First-principles data

[RPBE] C2H4 on the bare RuAl(110) surface, 1.00 intact molecules per nm² (remark: the same calculation in r2SCAN+rVV10 missed its lab check): E_ad (negative values indicate attraction to the surface) = -0.69 eV
[HSE06] monoclinic ZrHfO4 (space group Pc), oxygen–hafnium divacancy (V_O–V_Hf), polar orthorhombic phase, Hf and Zr in alternate (001) planes, charge -3, spin 1/2, on the O site with 2 Hf and 1 Zr at a mean 2.11 Å, about C1 symmetry, nucleus: Zr with 6 O at 2.02 to 2.28 Å, with the most spin (remark: hardly checked against measurements for such a metal; much of the isotropic part may be the PAW potential's error; the isotropic part is numerically unsure by about 3 MHz; the orbital term is left out, and may be large; the isotropic part lacks core polarization): isotropic ⁹¹Zr HFCC = -123 MHz
[r2SCAN] theta-Al2O3, vacancy-nitrogen pair (V_Al–N_O), charge +3, at a 3-fold site of O, Cs symmetry, local vibrational mode: the highest of 2 (remark: its lab check passed, but had no case like this): vibrational frequency in the harmonic approximation = 1136 1/cm, harmonic wavenumber after ¹⁴N → ¹⁵N isotopic substitution at the defect N atom = 1109 1/cm
[optB86b-vdW on r2SCAN geometries] TiSi2 (space group Fddd), Ru on Si's site, rich limits set by the pure elements or spontaneous vacancies, ignoring other compounds (remark: not checked against measurements): solution energy of Ru under Ti-rich conditions, relative to bulk Ru = 0.51 eV, solution energy of Ru under Si-rich conditions, relative to bulk Ru = 1.33 eV
[B3LYP-D4/C-PCM] the aqueous cleavage of the B-O bond of [B(OH)F2-OSiH3]⁻ (a cluster model of borosilicate glass) by F⁻, 3 further explicit waters, etchant at 1 mol/L, dissociative path (remark: this method missed its lab check; continuum solvation is poor at so high a charge): rise in G at 25 °C evaluated between the same two points as the ωB97M-V barrier = 123.6 kJ/mol
[optB88-vdW//rev-vdW-DF2] SiH2OH* on Mo(111) (remark: the same calculation in rev-vdW-DF2 missed its lab check): formation energy (gas-phase references: H2O, SiH4, H2) = -3.25 eV
[ωB97X-D3(BJ)] gaseous SiF3(OtBu), name: (tert-butoxy)trifluorosilane: r(Si-F) (center to ligand) = 1.583 Å, silicon–oxygen distance = 1.594 Å, smallest ∠(F–Si–F) = 106 deg, largest F–Si–F bond angle = 108 deg, smallest fluorine–silicon–oxygen angle = 109 deg, widest F–Si–O angle = 113 deg
[LDA] monoclinic P21/c Hf0.5Zr0.5O2 with 6.25% cation-site Ga doping and 1.56% of O sites vacant for charge compensation, in-plane cell vectors of the polar phase's (001) plane scaled by 0% biaxial strain, own orientation of lowest energy, one special quasi-random Hf15Zr15Ga2O63 cell (remark: not checked against measurements): average low-frequency dielectric constant at constant strain = 18.5, zero-frequency out-of-plane permittivity, strain-clamped, with the long axis along the film normal and an in-plane twofold axis = 15.7, direction-averaged optical permittivity = 5.11, lowest principal low-frequency permittivity at constant strain, electronic plus ionic = 15.4, middle principal static relative permittivity at fixed strain = 19.8, largest principal static dielectric constant at fixed strain = 20.3
[HSE06 on r2SCAN geometries] amorphous In-Ga-Zn-O (In:Ga:Zn = 1:3:6), O atom (bonded to 1 Ga and 3 Zn at 1.88 to 2.25 Å), defect-free quenched configuration #2 (remark: such values missed their lab check; a learned potential made the glass; the sign means little, as η is near 1): nuclear quadrupole coupling constant C_Q of ¹⁷O = 3.01 MHz
[binary-encounter-Bethe (BEB) theory on Hartree-Fock orbitals with an ωB97M-V threshold] gaseous SiH(NMe2)2, name: bis(dimethylamido)hydridosilicon (remark: not checked against measurements): 50 eV total electron ionisation (EI) cross-section = 17.9 Å², 70 eV total electron ionisation (EI) cross-section = 19.0 Å², 100 eV total electron ionisation (EI) cross-section = 18.4 Å², 200 eV total electron ionisation (EI) cross-section = 14.5 Å², 500 eV total electron ionisation (EI) cross-section = 8.45 Å², 1000 eV total electron ionisation (EI) cross-section = 5.11 Å²
[rev-vdW-DF2] interstitial nitrogen just below the rhodium (111) surface, most stable subsurface site at depths of 2.15 to 4.3 Å, 1.8 N per nm²: frozen-host frequency of the lowest-lying of the three vibrational modes of the nitrogen atom = 479 1/cm, median of the three nitrogen vibration frequencies in the rigid-lattice approximation = 479 1/cm, vibrational wavenumber of N in the frozen host (highest of its three modes) = 501 1/cm
[PBE0-D3(BJ)] the gas-phase reaction InMeCl2 → InCl2 + Me (remark: not checked against measurements): bond strength as the dissociation enthalpy at T = 298 K = 253.5 kJ/mol, reaction entropy at a temperature of 298 K and a pressure of 1 bar = 152 J/(mol K)
[HSE06-D3(BJ)//r2SCAN+rVV10 with a ωB97M-V cluster correction] Si(110) surface with all other surface sites capped by H, reaction BH3(g) → BH2* + H* (dissociative adsorption) at two bonded surface atoms (bare Si and bare Si), slab model with a 1.25 nm² lateral cell (remark: not checked against measurements): energy of the product relative to the separated reactants = -2.12 eV
[HSE06] monoclinic ZrO2, fluorine-germanium pair (F_i–Ge_Zr), lowest-energy configuration for each charge state (remark: not checked against measurements): relaxation volume for q = -3, E_F at the VBM = 12.7 Å3, relaxation volume in charge state -3 with the Fermi level at the conduction band minimum = 14.4 Å3, strain derivative of the defect formation energy, dE_f/dε, for biaxial tension in the (001) plane, q = -3, E_F at the VBM = -215 meV/%, formation energy change per unit tensile strain under [100] uniaxial stress, q = -3, E_F at the valence band maximum = -145 meV/%
[HSE06] GaAs, tin incorporated on the arsenic sublattice, lowest-energy configuration for each charge state: (0/-1) charge transition level above the VBM at -1.5% hydrostatic volume change = 0.209 eV, (0/-1) charge transition level above the VBM at +1.5% hydrostatic volume change = 0.209 eV, (0/-1) transition level above the valence band maximum under -2% biaxial (001) in-plane strain, for the lowest-energy orientation = 0.191 eV, (0/-1) transition level above the valence band maximum under +2% biaxial (001) in-plane strain, for the lowest-energy orientation = 0.126 eV, CTL (0/-1) from the valence band edge at -1% strain, [110] uniaxial loading, most favourable orientation = 0.190 eV, CTL (0/-1) from the valence band edge at +1% strain, [110] uniaxial loading, most favourable orientation = 0.194 eV
[LDA] monoclinic P21/c HfO2 with 3.12% cation-site Ba doping and 1.56% of O sites vacant for charge compensation, in-plane cell vectors of the polar phase's (001) plane scaled by +3% biaxial strain, own orientation of lowest energy, one special quasi-random Hf31BaO63 cell (remark: not checked against measurements): ΔE relative to the polar Pca2_1 film = -96.6 meV per formula unit